Calculated properties

## bixbyite indium oxide (Ia-3), silver substitutional on indium, charge +1, spin 1/2, on the In site with 6 O at a mean 2.18 Å, about Ci symmetry, nucleus: In with 6 O at 2.12 to 2.26 Å, 3.34 Å from the atom with the most spin, mean of 2 alike
DFT-HSE06 results
C_Q(¹¹⁵In): 145 MHz
electric field gradient asymmetry parameter: 0.76
atomic spin population (Voronoi partitioning): -0.001 electrons
spin-up minus spin-down s occupation in the atom's PAW sphere: -0.001 electrons